Calculated properties

4H-SiC, interstitial O atom adjacent to a Mg-for-Si substitution, lowest formation energy configuration for each q by hybrid DFT (HSE06) (remark: not checked against measurements) → transition level above the valence band top at a hydrostatic volume change of -1.5% (0/-1) 0.932 eV, transition level above the valence band top at a hydrostatic volume change of +1.5% (0/-1) 0.897 eV, transition level above the valence band top at -2% biaxial strain in the (001) plane (0/-1) 0.849 eV, transition level above the valence band top at +2% biaxial strain in the (001) plane (0/-1) 0.789 eV, transition level above the valence band top at -1% strain under uniaxial stress along [100] in the most favourable orientation (0/-1) 0.830 eV, transition level above the valence band top at +1% strain under uniaxial stress along [100] in the most favourable orientation (0/-1) 0.864 eV
gas-phase formation of WBr₄I and SiH₂BrI from WBr₅ and SiH₂I₂ via ligand exchange by ωB97M-V//ωB97X-D3(BJ) (remark: not checked against measurements; strong spin-orbit coupling is left out) → activation enthalpy at 298 K (from separated reactants, doublet path) 58.5 kJ/mol
homolysis of the BBr$_{2}$(py)–Br bond in gas-phase BBr$_{3}$(py), py: pyridine by CCSD(T)//ωB97X-D3(BJ) (remark: not checked against measurements) → bond dissociation energy at 0 K 3.02 eV
tetragonal magnesium zinc selenide MgZnSe₂ in No. 115, interstitial P atom, ordered phase of the alloy by DD-RSH-CAM (remark: a lower state may be missing; a charge may not be stable; this method missed its lab check on levels) → zero phonon line (hole capture at charge 0) 1.97 eV, relaxation energy (hole capture at charge 0) 1.54 eV
tetragonal iridium oxide IrO₂ in No. 136, Si-for-O substitution by DFT (r2SCAN) (remark: not checked against measurements) → solution energy (against bulk Si and O2) 3.18 eV
amorphous SiO₂ with a free OH density of 1.4 nm⁻², etch step (*O)SiF3 + HF(g) + H2O(g) → *OH + H2O(g) + SiF4(g) (HF breaking the last Si-O back bond, with H2O as the proton's relay; once the site has reacted with 2 HF), initial coordination shell of the reacting Si: 3 F at 1.56, 1.57 and 1.58 Å plus 1 O at 1.59 Å, scissile bond 1.59 Å, supercell area 1.45 nm² by RPBE//r2SCAN+rVV10 (remark: r2SCAN+rVV10 missed its lab check on barriers; one patch of a glass that a learned potential made; one site of one small amorphous model; the surface is metastable, as it has a lower form) → activation barrier (from the adsorbed state) 0.58 eV, transition-state energy (relative to the separated reactants) 0.18 eV, reverse barrier (from the adsorbed products) 0.59 eV, overall barrier (largest rise from any state to a later one, desorption included) 0.58 eV
Hf(NH₃)Br₃(ads) → HfBr₃(ads) + NH₃(ads) on mixed-terminated (Hf/N) HfN(100) by rev-vdW-DF2 (remark: this method puts whole depositions too far uphill) → reaction energy (each species adsorbed separately) 0.11 eV
Mo3Al in Pm-3n, interstitial Ar, under 1 bar of Ar, if no compound forms by RPBE on rescaled r2SCAN geometries (remark: not checked against measurements) → log10 of the solubility in Ar atoms per host atom (100 °C) -177.2, log10 of the solubility in Ar atoms per host atom (400 °C) -101.4, log10 of the solubility in Ar atoms per host atom (800 °C) -66.2
monoclinic HfO₂ in No. 14, Sn-for-Hf substitution adjacent to a Nb-for-Hf substitution, charge -2, spin 1/2, about C1 symmetry, nucleus: O with 1 Hf at 2.01 Å, 1 Nb at 2.02 Å and 1 Sn at 2.25 Å, 2.02 Å from the atom with the most spin by hybrid DFT (HSE06) → principal ¹⁷O hyperfine value (smallest in size) -5.83 MHz, principal ¹⁷O hyperfine value (middle in size) 8.31 MHz, principal ¹⁷O hyperfine value (largest in size) 10.4 MHz, core-polarization part of the isotropic ¹⁷O hyperfine coupling 1.94 MHz
monoclinic-phase (001) HfO₂ on top of a-SiO₂, Hf atom (bonded to 5 O at 1.96 to 2.17 Å; 6.1 Å from the defect's centre; 1.2 Å into the monoclinic HfO2 from the interface) at an O vacancy with added 2 H (charge +4; 0.5 Å into the amorphous SiO2 from the interface) in a stack by PBEsol ΔSCF on HSE06 geometries (remark: atoms' shifts narrowly missed their lab check; one small model of the interface; atoms move off their sites; the passivant doesn't stay bonded at the defect; a final state kept from drawing electrons into an empty level; the frozen core made Hf's shifts 21% too large in test molecules) → core-level Hf 4f binding-energy shift (relative to the mean line inside the monoclinic HfO2 without the defect) 1.40 eV, initial-state part of the Hf 4f shift (relative to the mean line inside the monoclinic HfO2 without the defect) 1.28 eV, final-state (screening) part of the Hf 4f shift (relative to the mean line inside the monoclinic HfO2 without the defect) 0.12 eV
gas-phase reaction Ru(EtCp)(dmpd) + Si(NH2)4 → Ru(dmpd)(NH2) + Si(NH2)3(cyclo[C(CH2CH3)CHCHCHCH]), second reactant: a molecular model of an amino group; surface modeled: silicon nitride; dmpd: 2,4-dimethylpentadienyl by PBE0-D3(BJ)//ωB97X-D3(BJ) (remark: not checked against measurements) → reaction enthalpy at 298 K 296.6 kJ/mol
Al(acac)(CH3)2 adsorbed on Mo(111), acac: acetylacetonate by rev-vdW-DF2 → C-O bond length within the adsorbate 1.40 Å
nitrogen vacancy with an added hydrogen atom near the interface of Al₂SiO₅ deposited on GaN(0001), interface 1 (Al₂SiO₅ on Ga-polar GaN(0001)), 1.5 Å into the GaN by hybrid DFT (HSE06) (remark: one site in one model; a metastable level; the passivant doesn't stay bonded at the defect; this method missed its lab check) → transition level above valence band of GaN (+1/0) 1.88 eV
F/H-terminated GaN(101̄0) (one F per surface Ga, one H per surface N), etch step *NH + HCl(g) → Cl (on 1 Ga) + *NH-H (HCl splitting its H-Cl bond), cell area 0.99 nm² by HSE06-D3(BJ)//r2SCAN+rVV10 (remark: the product has a lower form) → theoretical gap of the thin slab with its surface states (with the products adsorbed) 3.86 eV
amorphous In-Zn oxide (In:Zn = 1:1), O atom (bonded to 1 In and 3 Zn; to 2 In and 2 Zn without the defect; 2.40 Å from the defect) at an O vacancy holding one H (charge +1; as H on metal; the missing O was bonded to 2 In and 2 Zn; nearest metals Zn at 1.9 Å, In at 2.1 Å, In at 2.2 Å, Zn at 2.3 Å and Zn at 3.0 Å) by HSE06 on r2SCAN geometries (remark: such values missed their lab check; a learned potential made the glass) → quadrupole coupling C_Q of ¹⁷O -2.78 MHz
polar Pca2₁ phase of Hf₀.₅Zr₀.₅O₂ with 12.5 cat.% Eu and compensating vacancies on 3.12% of O sites, fully relaxed, single Hf₁₄Zr₁₄Eu₄O₆₂ SQS by r2SCAN+rVV10 → mean Bader charge of Eu 2.21 e, mean Bader charge of Hf 2.72 e, mean Bader charge of Zr 2.68 e, mean Bader charge of O -1.36 e
Cl_O in amorphous In-Ga oxide (In:Ga = 3:1), EF at the CBM, chemical potentials referenced to ½Cl₂ and ½O₂ by DD-PBE0 (remark: a learned potential made the glass; not checked against measurements; some sites trap no further electrons) → standard deviation over sites of the formation energy (charge +1) 0.31 eV
a 3-atom Ru cluster on bare monoclinic WO3(001), lowest form found, unreacted with the surface by DFT (PBEsol) (remark: the same calculation in r2SCAN+rVV10 missed its lab check; an atom lies within the surface; may include a change of the surface itself) → energy to detach one atom as an isolated adatom 0.36 eV
the gas-phase ligand exchange SiH3I + AlH3 → SiH4 + AlH2I by ωB97M-V//ωB97X-D3(BJ) → Eckart tunneling factor at the highest transition state (100 °C) 1, Eckart tunneling factor at the highest transition state (200 °C) 1, Eckart tunneling factor at the highest transition state (300 °C) 1, Eckart tunneling factor at the highest transition state (400 °C) 1
adsorbed CNH₂ on the Al/Cu-terminated (001) facet of the η2 phase of CuAl (lattice parameters a > c > b) by RPBE//rev-vdW-DF2 (remark: the same calculation in rev-vdW-DF2 missed its lab check) → formation energy (against CH4(g), NH3(g) and H2(g)) 2.77 eV
cubic In₂O₃, Zn-for-In substitution adjacent to a Sn-for-In substitution, charge +1, spin 1/2, on the In site with 6 O at a mean 2.19 Å and the In site with 6 O at a mean 2.19 Å, about C1 symmetry, nucleus: O with 3 In at 2.17 to 2.27 Å, with the most spin by r2SCAN on HSE06 geometries (remark: a lower, rearranged state exists) → quadrupole coupling eQVzz/h of ¹⁷O -10.5 MHz, net spin on the atom (in its Voronoi cell) 0.698 electrons
cubic C in No. 227, vacancy adjacent to a substitutional Be dopant, charge -1, spin 1/2, about Cs symmetry, nucleus: C with 3 C at 1.50 to 1.51 Å, with the most spin by PBEsol on HSE06 geometries → isotropic ¹³C hyperfine coupling a 176 MHz, axial ¹³C hyperfine coupling b (A∥ = a + 2b) 48.4 MHz, net spin on the atom (in its Voronoi cell) 0.448 electrons
alpha-Ti in No. 194, interstitial He atom, in the lowest-lying minimum on its diffusion path by DFT (PBEsol) (remark: a rival form or path lies close; this method missed its lab check) → lowest principal value of the elastic dipole (positive if it expands the crystal) 4.5 eV, middle principal value of the elastic dipole (positive if it expands the crystal) 4.5 eV, highest principal value of the elastic dipole (positive if it expands the crystal) 6.0 eV
Cd-doped wurtzite ZnO with Cd on 8.33% of cation sites, (0001) thin film under -3% biaxial strain, one quasirandom Zn₄₄Cd₄O₄₈ supercell by DFT (LDA) (remark: not checked against measurements; the gap is narrow, which makes responses unsure) → electromechanical coupling kt² 4.0 %
zinc-blende AlAs in F-43m, Cr on Al's site, charge -1, 4 unpaired electrons by hybrid DFT (HSE06) (remark: from a small supercell, whose images affect the defect strongly; the force constants are rough) → stretching force constant between Cr and As (the 4 nearest As) 5.3 eV/Å²
γ-InSe:As (R3m) with 2% of Se replaced by As (3.4 × 10^20 cm^-3), bulk layered crystal, periodic neutral dopants, site beside 3 In (lower half of its layer, along z), undoped r2SCAN+rVV10 lattice, site symmetry 3m, no SOC by r2SCAN on r2SCAN+rVV10 geometries (remark: the same calculation in HSE06 missed its lab check; another form is close in energy, and other methods may prefer it) → theoretical change in the band gap on doping (between the host-like band edges) -0.057 eV
hydroxylated α-Al2O3(0001), with 15.3 bridging OH per nm², band of the wag of CH2 bonded to two C (mixed with the bend of CH bonded to two C and Ru; C-C stretch of CH bonded to two C and Ru; one mode per cell) at the reacting site after the step O-H* + Ru(EtCp)2 → O-Ru(EtCp)* + EtCpH, 1.4 nm² cell by DFT (PBEsol) (remark: such values missed their lab check in r2SCAN+rVV10; the product may have lower forms) → harmonic wavenumber 1289 cm-1
single adsorbed tantalum atom on (111)-oriented platinum strained 1.5% in biaxial tension by DFT (PBEsol) → distance to the nearest Pt atom (at the easiest hop's saddle) 2.33 Å, height above the clean surface's outermost atom (at the easiest hop's saddle) 1.59 Å, Bader charge (at the easiest hop's saddle) 1.36 e, magnitude of its Hirshfeld spin moment (at the easiest hop's saddle) 0.00 μB
interstitial B at the coincidence interface of Al-terminated θ-CuAl2(001) with Ta-terminated WC-type TaN(0001), one solute atom per 1.08 nm², matched at 3:15 surface cells, rotated by 15°, TaN strained by 0.1% and -3.7% by DFT (r2SCAN) (remark: not checked against measurements; an idealized interface, with no sites tried inside the TaN; the fracture surfaces are metastable; may depend strongly on the coverage; the host has moments that may be an artifact; the conductor would break within itself first) → free-surface segregation energy from an interstitial site in bulk CuAl2 (negative if bound) (solute on the CuAl2 fracture surface) -1.15 eV
reaction Rh(CH2CHCHCH2)(Cp)* + O* → Rh(Cp)* + CH2CHCHCH2O* on Rh(211) precovered with 7.9 O per nm², supercell area of 1.78 nm² by harmonic transition-state theory on r2SCAN+rVV10//rev-vdW-DF2 (remark: the same calculation in rev-vdW-DF2 missed its lab check on clean surfaces' barriers; the layer rearranges into a higher form than its reference, and a lower one may exist; the slab's lower magnetic state isn't used; may be too fast, as any rise to the separated fragments isn't counted) → log10 of the forward rate constant in s⁻¹ (200 °C, per site at unit coverages) -8.7, log10 of the forward rate constant in s⁻¹ (300 °C, per site at unit coverages) -4.7, log10 of the forward rate constant in s⁻¹ (400 °C, per site at unit coverages) -1.8
planar-constrained hexagonal h-AlN with 8.33% of the cations replaced by Be and 8.33% by Sn, fully relaxed, single Al₄₀Be₄Sn₄N₄₈ SQS by HSE06 on r2SCAN+rVV10 geometries (remark: this method missed its lab check) → theoretical band gap (counting any defect levels) 3.38 eV
gaseous MnCp(CO)(PH3), name: carbonyl(cyclopentadienyl)(phosphine)manganese by ωB97M-V//ωB97X-D3(BJ) (remark: not checked against measurements; a ground state's spin is unsure) → vertical ionization energy 6.23 eV, adiabatic ionization energy 5.79 eV, adiabatic electron affinity 0.48 eV